DFT results

Pb₃Ge₂Se₅ [R-3m, no. 166], under an applied pressure of 2 GPa by PBEsol → (V − V_0)/V_0 -3.191 %